{"compound": "rocksalt NY", "system": "neutral interstitial hydrogen, 32-atom cell", "method": "DFT-PBE", "theoretical HOMO-LUMO energy gap ΔEHL [eV]": 0.000}
{"compound": "Ge2Si", "space_group": "No. 2", "system": "antimony-on-germanium substitution (site 3 of 4), 1 in 16", "method": "DFT-PBE", "theoretical HOMO-LUMO energy gap ΔEHL [eV]": 0.000}